Calculations on hexagonal Sr-Al-Sn compound Sr₅Al₅Sn (space group P6̄m2, No. 187) with r²SCAN (remark: doubtful) yield a DOS near EF (about ±0.4 eV) of 0.352 states/eV per atom.
Calculations on monoclinic ZrPtSSe₃ (space group Cm, No. 8) with rVV10 yield a B0 of 37 GPa.
Calculations on neutral V_Ge in hexagonal GeSi₂C₂Sn (space group P6₃mc, No. 186) (36 atoms per supercell, pure elements as reference) with GGA-PBEsol yield a formation energy of 0.00 eV.
Calculations on the (100) surface of orthorhombic potassium palladium sulfide (K₂PdS₂) (space group Pbam, No. 55) (6.8-Å-thick slab) with HISS yield an IP of 3.67 eV.
Calculations on the (110) surface of Sc5ZrRh4 (space group P4/mmm) (4.5 Å film) with r²SCAN+SOC yield a vacuum work function of 3.66 eV.
Calculations on F substituting for C in HfRu3C (space group Pm-3m) (1 in 8) with r²SCAN yield an a-axis length of 4.076 Å, an average of the 6 shortest interatomic distances from the doping site of 2.143 Å and a relative change in mean atomic volume of 1.217 %.
With r²SCAN, we obtain for a neutral Ag vacancy in AuAgIn (space group I4mm) (27-atom cell) a DOS near EF (about ±0.4 eV) of 0.322 states/eV per atom.
With r²SCAN+SOC, we obtain for the (010) surface of monoclinic ordered In₀.₅Ga₀.₅P (space group Cm, No. 8) (8.0-Å-thick slab) a theoretical direct band gap of 1.931 eV. In the lab, bulk In0.5Ga0.5P (alloy, F-43m) shows a band gap of 1.9 eV (298 K, direct, random alloy (disordered Ga/In)).
Calculations on neutral V_O (site 3 of 4) in orthorhombic strontium stannate (space group C222₁, No. 20) (supercell of 40 atoms) with r²SCAN yield a theoretical largest energy gap near the Fermi level of 1.343 eV and a theoretical electronic gap between occupied and empty levels of 1.343 eV. In experiments on undoped SrSnO3 (Pnma), the band gap is 4.0 eV (approximate value).
With PBEsol+DMFT, we obtain for trigonal SrCaLaFe₃O₉ (space group P3m1, No. 156) a theoretical Eg of 0.00 eV.
With HSE, we obtain for N_P in tetragonal magnesium germanium phosphide (space group I4̄2d, No. 122) (1-in-16 replacement) a theoretical largest energy gap near the Fermi level of 1.920 eV and a theoretical electronic gap between occupied and empty levels of 1.920 eV. When undoped MgGeP2 (sphalerite, F-43m) is measured, the band gap is 2.0 eV.
Calculations on tetragonal Ca-Mg-La-Ag compound CaMgLaAg (space group P4mm, No. 99) with r²SCAN yield an a-axis length of 3.810 Å and a c-axis length of 7.927 Å.
Calculations on a two-dimensional structure of trigonal AlPSiS (space group P3m1, No. 156) (2L) with HSE06+D3 yield a theoretical direct band gap of 2.232 eV and a hole conductivity effective mass (directional harmonic mean) of 2.925 mₑ.
With vdW-DF3-opt2, we obtain for monoclinic Pt-Ni-Zn compound PtNiZn₃ (space group C2/c, No. 15) a DOS near EF (about ±0.2 eV) of 0.297 states/eV per atom.
Calculations on Zr_Al (4-fold site) in brownmillerite dicalcium aluminate (1-in-8 replacement) with GGA-PBEsol yield a substitution energy of 1.88 eV.
Calculations on neutral Hᵢ in rhombohedral potassium sodium silver phosphide (KNa₂Ag₃P₂) (space group R3̄m, No. 166) (supercell of 32 atoms) with r²SCAN yield a greatest distance moved by any host atom of 0.277 Å.
With r²SCAN+SOC, we obtain for the (010) surface of Ag5BiTe6 (space group C2/m) (6.2 Å film) (remark: doubtful: it includes the strain energy of another functional's geometry) a γ_surf of 0.46 J/m2.
With r²SCAN, we obtain for a neutral C interstitial in HfTa2Nb2C5 (space group C2/m) (30-atom cell) a DOS near EF (about ±0.4 eV) of 0.286 states/eV per atom.
With HISS, we obtain for the (100) surface of monoclinic Au-Ag compound Au₃Ag₈ (space group C2/m, No. 12) (8.7-Å-thick slab) (remark: doubtful: it includes the strain energy of another functional's geometry) a γ_surf of 0.98 J/m2.
With HSE, we obtain for the (0001) surface of Ta3Se4 (space group P63/m) (8.5 Å film) (remark: doubtful: it includes the strain energy of another functional's geometry) a γ_surf of 1.10 J/m2.
With HSE, we obtain for Y substituting for La (12-fold site) in La5Ag2Sn (space group I4/mcm) (1 in 20) a DOS near EF (about ±0.4 eV) of 0.925 states/eV per atom.
Calculations on the (001) surface of orthorhombic BaAg₂GeS₄ (space group I222, No. 23) (15.9-Å-thick slab) with HSE12 yield a conduction band minimum below the vacuum level of 3.32 eV.
Calculations on the (101̄0) surface of hexagonal ruthenium zinc silicide (RuZn₂Si) (space group P6₃/mmc, No. 194) (6.9-Å-thick slab) with HSE (remark: doubtful: it includes the strain energy of another functional's geometry) yield a γ_surf of 1.92 J/m2.
Calculations on Ga_Zn in rhombohedral calcium zinc manganese oxide (Ca₃ZnMnO₆) (space group R3̄c, No. 167) (1-in-4 replacement) with r²SCAN (remark: not the ground state) yield an a-axis length of 9.110 Å, a c-axis length of 10.54 Å, an average of the 6 shortest interatomic distances from the doping site of 2.041 Å and a relative change in mean atomic volume of -0.347 %.